With r2SCAN, we obtain for As_Bi in YbAgBi in P6_3mc, No. 186 (1 in 12) a lattice parameter along the a axis of 4.808 Å, a unit cell dimension c of 7.702 Å, a mean distance between the dopant and its 10 nearest neighbours of 3.117 Å and a relative change in mean atomic volume of -1.395 %.
Calculations on a RbLi2BiCl6(11-20) slab in R-3, No. 148 (9.9 Å film) with HISS yield a computed smallest valence-to-conduction band gap at the same k-point of 4.923 eV.
With PBEsol, we obtain for an Y3Rh2Au3(10-10) slab in P-62m, No. 189 (18.5 Å film) an E_vac − EF of 3.47 eV.
With r2SCAN, we obtain for Vac_V[0] in ScVAu4 in P4/mmm, No. 123 (24-atom cell) a mean outward NN displacement Δr around the defect of -0.058 Å and a maximum host-atom displacement Δr_max of 0.094 Å.